{"formula": "gas-phase reaction PdCl2(cod) → PdCl(cod) + Cl", "case": "cod: 1,5-cyclooctadiene", "xc": "r²SCAN-D4//PBE0-D3(BJ)", "remark": "not checked against measurements", "bond dissociation enthalpy at 298 K [kJ/mol]": 304.9}